Task: estimate the r2SCAN result for ScAgS2 (P3m1) (remark: without LO-TO splitting).
Answer: maximum zone-center phonon frequency (no LO-TO splitting) 357 cm-1